First-principles data

B3LYP-D4/C-PCM with 12 explicit outer waters run on aqueous species Ga(H2PO4)(OH)(H2O)4⁺, octahedral, singlet, ligand bound by 1 phosphoryl O, protonated at phosphoryl O ×2; ligand, in any protonation state: phosphate finished: Ga–O(ligand phosphoryl) bond distance (mean) = 1.925 Å, average Ga–OH bond length = 1.912 Å, average Ga–OH₂ bond length = 2.050 Å, number of solute–outer water hydrogen bonds with the solute as donor = 9, number of hydrogen bonds donated to the solute by outer-shell water molecules = 5